DFT results

With PBEsol, we obtain for Fe2PtNi9 [Cmmm, no. 65] (remark: doubtful) a ΔHf of -0.1 eV atom⁻¹.